Simulation summary

formula	space group	system	method	remark	result
Ba4Zr3O10	I4/mmm	La on Ba's site, site 4e at 0 0 0.3	r2SCAN with HSE06 band edges	further charges may be stable	donor level (0/+) above Ev 4.68 eV; donor ionization energy (0/+) 0.00 eV
MoS2	-	C migration by the interstitial mechanism, bulk 2H, charge 0	CCSD(T) embedded in RPA+	The program warned of gap_may_close; The region's orbitals weren't clearly set apart from the rest in both structures, so the two regions may not be alike; The program warned of embedding_orbital_count_uncertain and gap_may_close; this method missed its lab check	ΔEm for migration in the (0 0 1) plane 2.03 eV
BaSrCa2Te4	P2/m	(10-1) surface, ending in BaCaTe2 over Te, from the bulk band edges	r2SCAN+rVV10	-	ionization potential (IP) 4.4 eV
VFeP	Pnma	-	r²SCAN	-	formation energy from the elements -0.7 eV atom⁻¹
(11-20) InAlVF6 surface	P312	F-terminated, with F beneath	r2SCAN+U	-	μ_loc (topmost V atoms) 2.15 μB
Ag2SnSe3	Imm2	N-on-Se substitution, on the 2b lattice site at 0, 0.5, 0.27	r2SCAN+rVV10 with HSE06 band edges	-	acceptor ionization energy (−/0) 0.08 eV; acceptor level (−/0) below Ec 0.03 eV
InAl2Sb3	Cc	In on Al's site, site 4a at 0.0 0.25 0.5, in the growth that favours it most	r2SCAN+rVV10 with HSE06 band edges	-	formation energy at the VBM for charge state 0 0.02 eV
rocksalt magnesium oxide	-	F-on-O substitution next to a F-on-O substitution	r²SCAN	-	transition level (0/2+) above Ev 5.28 eV
(010) LaRhSi2 surface	Cmcm	terminated by a half-occupied layer of Si, with La beneath	r²SCAN	-	electron work function 3.8 eV
Ba2Si5N8	Pmn2_1	K-on-Ba substitution, at (0, 0.14, 0.37), Wyckoff 2a	r2SCAN with HSE06 band edges	further charges may be stable	acceptor ionization energy (−/0) 0.88 eV; acceptor level (−/0) below Ec 3.25 eV
(111) double perovskite Ba2TmNbO6 surface	-	terminated by a half-occupied layer of Tm, with BaO3 beneath, from the bulk band edges	HSE	4f levels left out	E_vac − E_CBM -0.7 eV
ordered Mg0.5Zn0.5Te	P-4m2	native Mg interstitial, under the most favorable growth conditions for the defect	r2SCAN+rVV10 with HSE06 band edges	-	formation energy ΔEf with the Fermi level at the center of the bandgap 1.69 eV
4H-silicon carbide	-	vanadium-on-Si substitution	HSE	-	donor level (0/+) above Ev 1.08 eV; donor ionization energy (0/+) 2.06 eV; acceptor ionization energy (−/0) 1.96 eV; acceptor level (−/0) below Ec 1.18 eV
Ag2BiSbSe4	Imma	Ag vacancy, site 4a at 0 0 0	DD-RSH-CAM	-	acceptor ionization energy (−/0) 0.00 eV; acceptor level (−/0) below Ec 0.62 eV
(10-10) DyMgIn surface	P-62m	Mg-terminated, with DyMgIn beneath	r²SCAN	-	electron work function 3.5 eV
ThRh2Ge2	I4/mmm	dilute W solute	r²SCAN	it replaces Rh	solution energy at the solubility limit 1.07 eV; change in volume on solute incorporation 4.5 Å³ per solute atom
MgTa2Ir3Sb3	Cc	O-on-Sb substitution, at (0.27, 0.42, 0.75), Wyckoff 4a	HSE	further charges may be stable	transition level (3−/−) above Ev 0.70 eV; transition level (3−/−) below Ec 0.82 eV
(001) BeZnSn2As4 surface	I-4	terminated by a half-occupied layer of As, with ZnSn beneath, from the bulk band edges	r²SCAN	-	E_vac − E_CBM 4.3 eV
BeSnAsP	I2_12_12_1	O-on-As substitution	r2SCAN with HSE06 band edges	-	E_ZPL (electron capture, initial charge 0) 1.15 eV; relaxation energy E_rel (electron capture, initial charge 0) 0.39 eV; average phonon energy for electron capture in charge state 0 28 meV; lower bound on the Huang–Rhys factor S for electron capture in charge state 0 13.8; classical ΔEb for nonradiative electron capture at charge 0 0.37 eV; luminescence band maximum for radiative capture of an electron by the defect with charge 0 0.76 eV
kermesite (antimony oxysulfide)	-	(1-10) surface, S-terminated, with a half-occupied layer of Sb, SbO and S beneath	r2SCAN+rVV10	-	azimuthally averaged tensile surface stress 0.0 N/m
Ag2ScInO4	P-3m1	In on the Ag site, in equilibrium with the competing phases the host would decompose into	r2SCAN with HSE06 band edges	further charges may be stable	formation energy at the VBM for charge state +2 0.84 eV; formation energy at the VBM for charge state +1 1.91 eV; formation energy at the VBM for charge state 0 3.36 eV
orthorhombic indium vanadate	-	N-on-O substitution, Wyckoff position 8g (0.24, 0.98, 0.25), chemical potential limit giving the lowest defect formation energy	r2SCAN with HSE06 band edges	-	formation energy ΔEf with the Fermi level at the center of the bandgap 3.42 eV
(010) γ′-Cu3Al surface	-	terminated by a half-occupied layer of CuAl, with 2 Cu beneath	r²SCAN	-	azimuthally averaged tensile surface stress 1.8 N/m
(10-10) La9In3C2 surface	P-3m1	terminated by a half-occupied layer of LaIn, with 2 La beneath	r²SCAN	-	γ_surf 0.8 J/m2